Calculated properties

ScGaO3 [P63cm] by DD-r²SCANH with spin-orbit coupling -> difference between the lowest direct and fundamental band gaps (E_dir − E_g) in DD-r2SCANH 0.12 eV
CdZnGa4S8 [P-4], (101) facet by r²SCAN+rVV10 (remark: may be polar) -> surface energy γ 0.70 J/m²